Calculated properties

With DFT-PBEsol, we obtain for ordered Ta0.5Nb0.5N (Imm2) ((001) biaxial strain, ε∥ = +2.4%, ε⊥ = 0) a N(E) within ~0.2 eV of EF of 0.058 states/eV per atom, a strain-induced change in total energy of 31.45 meV per atom and a mean in-plane stress (negative in compression) of 19.03 GPa. Calculations on Co3Cu3Sn2 (Pmmm) with vdW-DF-cx yield a N(E) within ~0.2 eV of EF of 0.990 states/eV per atom, a spin polarization near the Fermi level of -44.65 % and a max. atomic spin moment ms of 0.813 Bohr magnetons. With DFT-PBEsol, we obtain for RhCo2Fe (I4/mmm) a N(E) within ~0.2 eV of EF of 1.532 states/eV per atom, a Fermi-surface average of vF of 2.396 10⁵ m/s, a spin polarization near the Fermi level of -6.15 %, a max. atomic spin moment ms of 2.546 Bohr magnetons and a ΔE (vs. I-4m2 phase) of 2.72 meV per atom. With DFT-PBEsol, we obtain for TiMnIrRu (P42/mmc) a N(E) within ~0.2 eV of EF of 0.499 states/eV per atom, a spin polarization near the Fermi level of 46.26 %, a Hill shear modulus of 113.2 GPa, a modulus of elasticity (Hill average) of 293.6 GPa, a single-crystal elastic constant C11 of 395.4 GPa and a single-crystal elastic constant C12 of 119.7 GPa. Calculations on Cu8V (I4/mmm) (under uniaxial strain of +3% in the [001] direction) with DFT-PBEsol (remark: not the ground state) yield a N(E) within ~0.2 eV of EF of 0.703 states/eV per atom, a spin polarization near the Fermi level of 36.85 %, a max. atomic spin moment ms of 1.676 Bohr magnetons, a strain-induced change in total energy of 2.065 meV per atom and a uniaxial stress (tension positive) of 2.330 GPa. With BEEF-vdW, we obtain for PbGa2 (I4/mmm) a N(E) within ~0.2 eV of EF of 0.503 states/eV per atom. With DFT-PBEsol, we obtain for PdPt4CrP (P4/mmm) a N(E) within ~0.2 eV of EF of 0.801 states/eV per atom, a spin polarization near the Fermi level of 83.96 % and a max. atomic spin moment ms of 3.035 Bohr magnetons. Calculations on Heusler GaCo2Fe (pressurized to 3 GPa) with DFT-PBEsol yield a N(E) within ~0.2 eV of EF of 0.289 states/eV per atom, a Fermi-surface average of vF of 5.877 10⁵ m/s, a spin polarization near the Fermi level of 51.51 % and a max. atomic spin moment ms of 2.707 Bohr magnetons. Calculations on Rh3MoTi4 (P4/mmm) with DFT-r2SCAN yield a N(E) within ~0.2 eV of EF of 0.787 states/eV per atom. With DFT-PBEsol, we obtain for Mo5Mn4Ti (P4/mmm) a N(E) within ~0.2 eV of EF of 1.409 states/eV per atom, a spin polarization near the Fermi level of 18.01 %, a Hill shear modulus of 47.24 GPa, a modulus of elasticity (Hill average) of 132.5 GPa, a single-crystal elastic constant C11 of 287.1 GPa and a single-crystal elastic constant C12 of 229.9 GPa. Calculations on Tl4Rh3 (R-3m) with DFT-r2SCAN yield a N(E) within ~0.2 eV of EF of 0.670 states/eV per atom. With rVV10, we obtain for AlAuTeSe (P4mm) a N(E) within ~0.2 eV of EF of 0.251 states/eV per atom. With vdW-DF-cx, we obtain for NbTi3C2N2 (R3m) (under uniaxial strain of -1.5% in the [11-20] direction) a N(E) within ~0.2 eV of EF of 0.367 states/eV per atom. Calculations on V5NbC2As2 (Amm2) with vdW-DF2 (remark: doubtful) yield a N(E) within ~0.2 eV of EF of 0.740 states/eV per atom. With MS-B86bl, we obtain for PdNbTaSe6 (Cm) a N(E) within ~0.2 eV of EF of 0.153 states/eV per atom. With DFT-r2SCAN, we obtain for Al2RhRu2Ta (P4mm) a N(E) within ~0.2 eV of EF of 0.426 states/eV per atom. With DFT-PBEsol, we obtain for CuPtIr2 (P4/mmm) a N(E) within ~0.2 eV of EF of 1.094 states/eV per atom, a Fermi-surface average of vF of 3.842 10⁵ m/s, a Hill shear modulus of 123.4 GPa, a modulus of elasticity (Hill average) of 324.4 GPa, a single-crystal elastic constant C11 of 476.5 GPa and a single-crystal elastic constant C12 of 187.8 GPa. With mBEEF, we obtain for W3VNb2 (P4/mmm) a N(E) within ~0.2 eV of EF of 0.689 states/eV per atom. Calculations on AgCuCo6 (Pmm2) (pressurized to 5 GPa) with DFT-PBEsol yield a N(E) within ~0.2 eV of EF of 0.984 states/eV per atom, a spin polarization near the Fermi level of -68.88 % and a max. atomic spin moment ms of 1.752 Bohr magnetons. Calculations on TaMo2Pt2Al4 (C222) (at 4 GPa) with DFT (LDA) yield a N(E) within ~0.2 eV of EF of 0.783 states/eV per atom. With DFT-HSE06, we obtain for Ta3B2 (P4/mbm) a N(E) within ~0.2 eV of EF of 0.211 states/eV per atom, a Hill shear modulus of 207.2 GPa, a modulus of elasticity (Hill average) of 497.5 GPa, a single-crystal elastic constant C11 of 582.6 GPa, a single-crystal elastic constant C12 of 116.6 GPa and a single-crystal elastic constant C13 of 148.4 GPa. With DFT-PBEsol, we obtain for AgPtCuAl5 (P4mm) (-1.5% uniaxial strain along [001]) a N(E) within ~0.2 eV of EF of 0.303 states/eV per atom, a strain-induced change in total energy of 1.226 meV per atom and a uniaxial stress (tension positive) of -1.512 GPa. With OFR2, we obtain for barium bismuthate (BaBiO3) (Pm-3m) (pressurized to 6 GPa) a N(E) within ~0.2 eV of EF of 0.152 states/eV per atom. Calculations on SbAl2NAs2 (Imm2) with GAM yield a N(E) within ~0.2 eV of EF of 0.314 states/eV per atom.